compound & space group & system & method & remark & result \\
\hline
SnSi₆C & P3m1 & - & DFT (LDA) & - & formation energy from the elements 0.41 eV atom⁻¹ \\
Ga4AsP2Sb & I-4 & - & DFT (PBEsol) & - & mean atomic volume 22.6 Å^3/atom \\
BaPtIn5 & P4/mmm & - & MACE-MPA-0 (machine-learned potential) & - & elastic stiffness c44 28.14 GPa; polycrystalline Poisson's ratio ν (Hill average) 0.254; longitudinal wave velocity of the polycrystalline aggregate 3.309 km s⁻¹; aggregate shear-wave velocity V_S 1.901 km s⁻¹; Debye temperature from elastic constants 209.4 K \\
GaIBr & C2/m & - & TM & doubtful: it includes the strain energy of another functional's geometry & alloy formation enthalpy from the C2/m parent compounds GaI₂ and GaBr₂ 9.169 meV per atom \\
Sc₅Au & C2/m & - & PET-MAD-S 1.6 (machine-learned potential) & - & lowest zone-center optical phonon frequency (negative if imaginary) 62.77 cm^-1 \\
RhIr₇ & Fm-3m & - & BEEF-vdW & - & bulk modulus B 317 GPa \\
Ag3NbS2TeSe & Cm & +2% biaxial strain in the (001) plane & vdW-DF3-opt1 & - & mean atomic volume 28.5 Å^3/atom \\
Cs₂PbMnBr₆ & P-3m1 & - & DFT (r2SCAN) & doubtful: two programs disagree under PBEsol & mean atomic volume 38.0 Å^3/atom \\